Computed values

- TiMo (Imma): r²SCAN average Ti Bader charge 1.05 e, average Mo Bader charge -1.05 e
- Pd8SbAs2 (C2/m): r²SCAN average Pd Bader charge -0.12 e, average Sb Bader charge 0.60 e, average As Bader charge 0.16 e
- La₈Sn₃Sb₃ (C2): r2SCAN+rVV10 N_5d(EF) of La in states/(eV·La atom) 1.35, N_4f(EF) of La in states/(eV·La atom) 0.11, N_5s(EF) of Sn in states/(eV·Sn atom) 0.010, N_5p(EF) of Sn in states/(eV·Sn atom) 0.18, N_5s(EF) of Sb in states/(eV·Sb atom) 0.011, N_5p(EF) of Sb in states/(eV·Sb atom) 0.11
- GaS (C2/m): r2SCAN+rVV10 Ga 4s orbital occupancy per atom 1.0, VBM-referenced center of mass of the occupied Ga 4s partial DOS -6.58 eV, Ga 4p orbital occupancy per atom 1.8, S 3p orbital occupancy per atom 4.5, VBM-referenced center of mass of the occupied S 3p partial DOS -3.18 eV